formula & symmetry & system & functional & remark & result & measured \\
\hline
M-phase (P21/c) Hf$_{0.5}$Zr$_{0.5}$O$_2$ (100) film with 8 layers of metal ions and vacuum on both sides & - & Hf and Zr ordered on alternating planes, unpassivated & one-shot HSE06 on r2SCAN+rVV10 orbitals and geometries & not checked against measurements & surface energy σ (mean of both faces) 1.7 J m⁻²; energy above the bulk monoclinic (P21/c) polymorph 367.7 meV per cation & - \\
M-phase (P21/c) HfO$_2$ (110) film with 8 layers of metal ions and vacuum on both sides & - & 1 HCl adsorbed on each surface per 38 Å² cell & LDA on r2SCAN+rVV10 geometries & not checked against measurements & surface energy σ (mean of both faces, relative to the crystal and free HCl at 0 K) 0.7 J m⁻²; energy above the monoclinic bulk (space group P21/c), with HCl referenced to the free molecule at 0 K 197.1 meV per cation; average adsorption energy E$_{ads}$ per HCl molecule, referenced to the clean slab (negative if favourable) -2.487 eV & - \\
free-standing (0001) film of 5 cation layers cut from layered hexagonal (P63/mmc) ZnO & - & pristine surface, indexed using lattice parameters 3.4, 3.4 and 4.4 Å & one-shot HSE06 on r2SCAN+rVV10 orbitals and geometries & not checked against measurements & surface energy σ (mean of both faces) 0.4 J m⁻²; total energy with respect to the bulk wurtzite structure (space group P63mc) 225.5 meV per cation; energy of the crystal that it was cut from relative to the bulk wurtzite (P63mc) phase 130.2 meV per cation & - \\
a free-standing (110) film of 4 cation layers cut from rutile (P42/mnm) SnO2 & - & at +2% biaxial strain, bare & LDA on r2SCAN+rVV10 geometries & not checked against measurements & surface energy σ (mean of both faces, relative to the equally strained crystal) 1.3 J m⁻²; energy relative to the bulk rutile (P42/mnm) phase without strain 528.3 meV per cation; energy of the equally strained crystal that it was cut from relative to the bulk rutile (P42/mnm) phase without strain 63.1 meV per cation; magnitude of the vacuum potential step across the slab 0.00 eV & - \\
ZrAl3 & I4/mmm & (103) surface, outer planes as cut: Al/Zr/Al/Zr at depths of 0.0/0.4/0.8/1.3 Å, axes: 4.0 × 4.0 × 17.3 Å & RPBE//rev-vdW-DF2 & not checked against measurements & surface energy σ (at mid-range chemical potentials) 1.9 J m⁻² & - \\
WAl5 & P6322 & (10-11) surface, outer planes as cut: Al/Al/Al/Al at depths of 0.0/0.3/0.6/0.9 Å, number 2 by rising energy of 2 such terminations, which differ deeper down & r2SCAN+rVV10//rev-vdW-DF2 & not checked against measurements & surface energy σ (at mid-range chemical potentials) 1.9 J m⁻² & - \\
isolated slab of 4 cation layers cleaved from bulk Fm-3m fluorite CeO$_2$ parallel to (110) & - & bare surfaces & one-shot HSE06 on r2SCAN+rVV10 orbitals and geometries & not checked against measurements & surface energy σ (mean of both faces) 1.1 J m⁻²; energy relative to the bulk cubic (fluorite, Fm-3m) phase 723.9 meV per cation & - \\
freestanding AlN thin film with (10$\bar{1}$0) orientation and 6 cation layers derived from the wurtzite structure (P63mc) & - & 2 by 1 cell, each surface having taken up 4 H$_2$O for every 31 Å² & one-shot HSE06 on r2SCAN+rVV10 orbitals and geometries & the same calculation in r2SCAN+rVV10 missed its lab check & surface energy σ (mean of both faces, relative to the crystal and free H2O at 0 K) -2.3 J m⁻²; average adsorption energy E$_{ads}$ per H$_2$O molecule, referenced to the clean slab (negative if favourable) -2.252 eV & - \\
vanadium disilicide(10$\bar{1}$1) & P6$_2$22, no. 180 & outer planes as cut: V/VSi/Si/Si2 at depths of 0.0/0.6/1.1/1.7 Å & r2SCAN+rVV10//rev-vdW-DF2 & not checked against measurements & surface energy σ (at mid-range chemical potentials) 3.1 J m⁻² & - \\
freestanding 6-cation-layer (001) slab cleaved from bulk C2/m β-Ga$_2$O$_3$ & - & indexed on a 12.2 × 3.0 × 5.8 Å cell, 2×1 cell, with 1 × (O replaced by 2 F) on each face per 37 Å² cell & LDA on r2SCAN+rVV10 geometries & not checked against measurements & surface energy σ (mean of both faces, relative to the crystal and free HF and H2O at 0 K) 0.8 J m⁻²; energy relative to the bulk β (C2/m) phase and free HF and H2O at 0 K 150.2 meV per cation; reaction energy relative to the bare film per O replaced by 2 F, consuming HF and releasing H$_2$O (negative if favorable) -2.144 eV; magnitude of the vacuum potential step across the slab 0.00 eV & - \\
aluminum(223) & Fm$\bar{3}$m, no. 225 & stepped surface with (111) terraces, unreconstructed & DFT (PBEsol) & not checked against measurements & surface energy σ 1.1 J m⁻² & Al (Fm-3m): mean surface energy 1.1 J/m² (300 K, approximate) \\
tantalum(110) & Im$\bar{3}$m, no. 229 & non-reconstructed & r2SCAN+rVV10 on rescaled PBEsol geometries & not checked against measurements & surface energy σ 2.8 J m⁻² & Ta (Im-3m): mean surface energy 2.5 J/m² (solid-vapor, at the melting point) \\
cobalt disilicide(153) & - & CaF2 type, unreconstructed, vicinal of (111), intact Si-Co-Si terrace layer, 2nd lowest-energy edge (PBEsol, midpoint μ), min. CN = 5 at Si, stoichiometric & RPBE on rescaled PBEsol geometries & not checked against measurements & surface energy σ 1.8 J m⁻² & - \\
a free-standing (101) film of 8 cation layers cut from polar orthorhombic (Pca21) ZrO2 & - & polar axis c, with 1 × (F⁻ added on the positive face and H⁺ added on the negative face) per 37 Å² cell & LDA on r2SCAN+rVV10 geometries & not checked against measurements & surface energy σ (mean of both faces, relative to the crystal and free HF at 0 K) 1.2 J m⁻²; energy above the monoclinic bulk (space group P21/c), with HF referenced to the free molecule at 0 K 393.8 meV per cation; parent bulk phase energy with the monoclinic (P21/c) bulk set to zero 40.1 meV per cation; adsorption energy ΔE$_{ads}$ of HF on the bare slab, normalized per pair of surface charges added (negative if stabilizing) -3.703 eV & - \\
diplatinum silicide(301) & I4/mmm, no. 139 & outer planes as cut: Pt/Si/Pt/Pt at depths of 0.0/0.3/0.6/1.3 Å, axes: 4.0 × 4.0 × 6.0 Å & r2SCAN+rVV10//rev-vdW-DF2 & not checked against measurements & surface energy σ 2.0 J m⁻² & - \\
copper(301) & Fm$\bar{3}$m, no. 225 & stepped surface with (100) terraces, unreconstructed & DFT (PBEsol) & not checked against measurements & surface energy σ 2.0 J m⁻² & Cu (Fm-3m): mean surface energy 1.67 J/m² (solid-vapour, used for boundary data at 1065 C) \\
WSi2 & - & (2 1 -3) surface, C11b structure, unreconstructed, vicinal to (110) & LDA on rescaled PBEsol geometries & not checked against measurements & surface energy σ 2.9 J m⁻² & - \\
unsupported 6-cation-layer slab model of the brookite TiO$_2$ (100) surface & - & orientation given for a 9.2 × 5.4 × 5.1 Å bulk cell, uncapped film at its equilibrium in-plane lattice constants, areas referred to the as-cut film & r2SCAN+rVV10 & not checked against measurements & surface energy σ (mean of both faces) 1.3 J m⁻²; magnitude of the vacuum potential step across the slab 0.00 eV & - \\
a free-standing (01-12) film of 3 cation layers cut from α (corundum, R-3c) Al2O3 & - & indexed on a 4.8 × 4.8 × 13.0 Å cell, bare & r2SCAN+rVV10 & not checked against measurements & surface energy σ (mean of both faces) 2.5 J m⁻²; energy relative to the bulk α (corundum, R-3c) phase 1275.0 meV per cation; magnitude of the vacuum potential step across the slab 1.88 eV & - \\
a free-standing (100) film of 6 cation layers cut from rutile (P42/mnm) GeO2 & - & bare & one-shot HSE06 on r2SCAN+rVV10 orbitals and geometries & not checked against measurements & surface energy σ (mean of both faces) 1.0 J m⁻²; relative energy with respect to the bulk rutile phase (P42/mnm) 274.6 meV per cation & - \\
dinickel silicide(102) & Pnma, no. 62 & outer planes as cut: Ni/Si/Si/Si at depths of 0.0/0.2/0.3/0.4 Å, axes: 5.0 × 3.7 × 7.0 Å & optB88-vdW//rev-vdW-DF2 & not checked against measurements & surface energy σ (at mid-range chemical potentials) 1.9 J m⁻² & - \\
titanium disilicide(111) & Fddd, no. 70 & outer planes as cut: Si/Si/Si/Si at depths of 0.0/0.9/1.2/2.2 Å, axes: 4.8 × 8.3 × 8.5 Å & r2SCAN+rVV10//rev-vdW-DF2 & not checked against measurements & surface energy σ (at mid-range chemical potentials) 2.1 J m⁻² & - \\
Rh$_2$Si(001) & Pnma, no. 62 & outer planes as cut: Si/Rh/Rh/Si at depths of 0.0/0.3/1.3/1.6 Å, axes: 5.5 × 3.9 × 7.4 Å & r2SCAN+rVV10//rev-vdW-DF2 & not checked against measurements & surface energy σ (at mid-range chemical potentials) 2.6 J m⁻² & - \\
freestanding (110)-oriented film of rocksalt GaN (Fm-3m, 12 cation layers thick) & - & bare surfaces & PBEsol on r2SCAN+rVV10 geometries & not checked against measurements; it may have no barrier to the lower form; only metastable & surface energy σ (mean of both faces) 1.4 J m⁻²; total energy with respect to the bulk wurtzite structure (space group P63mc) 1051.3 meV per cation; magnitude of the vacuum potential step across the slab 0.00 eV & - \\